Computed values

crystal, space group, case, theory, remark, formation energy from the elements [eV atom⁻¹]
Zr2Ti5C3N4, R3m, -, PBEsol, -, -1.48
Ta4Se3S5, Cm, Cm order with 58% unlike pairs, r²SCAN+D3(BJ), -, -1.13
LiZrNiIn, P4/nmm, -, MACE-MPA-0 (machine-learned potential), -, -0.21
CaPbSn2O6, Fm-3m, -, WC, doubtful: it includes the strain energy of another functional's geometry, -1.79
Sr2BaBN3, P4/mmm, -, HSE06, doubtful: it includes the strain energy of another functional's geometry, -0.87
ordered Ag2In0.5Ga2.5, Cm, -, PET-OMat-S (machine-learned potential), -, 0.04
InGaZnO4, R3m, -, MACE-MPA-0 (machine-learned potential), -, -1.80
CH8N4O4Se, P-1, -, PBEsol+D3(BJ), doubtful: it includes the strain energy of another functional's geometry, -0.58
SrRh2SiGe, I4mm, -, r²SCAN, -, -0.92
AgCd2GaO4, Ama2, -, PBEsol, -, -1.08
V2Cr3, I4/mmm, -, PBEsol, -, -0.09
Cd3Bi2S2Cl8, C2/m, -, r²SCAN+D3(BJ), -, -1.09